BaMgSnTe3 (P21/m) was studied in r2SCAN+rVV10, where its Pugh's ratio B/G equals 1.44, its compressional wave velocity equals 2.85 km/s, its transverse sound velocity equals 1.71 km/s, its Debye-averaged speed of sound equals 1.89 km/s, its Debye temperature (Θ_D) equals 170 K and its minimum lattice contribution to the thermal conductivity equals 0.32 W m-1 K-1.